{"compound": "BiSbSe3", "space_group": "R3m", "system": "freestanding sheet, 1-layer", "method": "DFT-LDA", "remark": "doubtful", "E_vac − E_VBM [eV]": 5.83}